{"compound": "Cd4 Mg1 Se2 Te3", "space_group": "R3m", "method": "DFT (PBEsol)", "remark": "doubtful: the gap is so narrow that the bands may be inverted", "harmonic mean of the directional hole effective masses [mₑ]": 0.159}
{"compound": "Al1 O6 Sc3", "space_group": "P-3m1", "method": "DFT-LDA", "harmonic mean of the directional hole effective masses [mₑ]": 0.886}